Simulation summary

Calculations on Ca2Au3Ga (space group Cm) with r²SCAN yield a volume per atom of 21.8 Å³ per atom.

Calculations on CeNiSi (space group I4_1md) with r²SCAN yield a logarithmic volume derivative of the magnetic moment of 4.84 and an inverse volume compressibility of 92.8 GPa.

With r2SCAN+U, we obtain for AuCrO4 (space group P2_1/m) an electron effective mass along b of 0.21 m_0 and an electron effective mass at 5° from the a axis of 24 m_0.

With r2SCAN+rVV10, we obtain for K2Ba2USe6 (space group C2/m) a volume per atom of 35.5 Å³ per atom.

Calculations on La2MgPt3Zn4 (space group P-4m2) with r²SCAN yield an interband contribution to ε2 at 3 eV of 11 and an interband contribution to ε2 at 5 eV of 5.4.

With r2SCAN+rVV10, we obtain for Cs4Sc3PaSe8 (space group R-3m) a magnitude of ms(Pa) with SOC of 0.94 μ_B.

Calculations on AgAu7Al2 (space group I4/mmm) with HSE yield a computed band gap Eg of 0.00 eV.

Calculations on IrCu2Zn5 (space group I4/mmm) with r²SCAN yield an electronic density of states N(EF) with SO coupling of 0.26 per eV per atom and an atomization energy per atom with SOC of 2.87 eV/atom.